| formula | symmetry | system | theory | result |
|---|---|---|---|---|
| cubic Cu | Fm$\bar{3}$m | substitutional vanadium atom, supercell, N$_{sites}$ = 108 | DFT (r2SCAN) | local magnetic moment on V 2.05 μB |
| orthorhombic MoN | Pnma | vanadium diffusion by exchange with a vacancy, on the Mo site, paired with a V_Mo, axes b < c < a | optB86b-vdW on r2SCAN geometries | local magnetic moment on V in the most stable configuration 0.09 μB |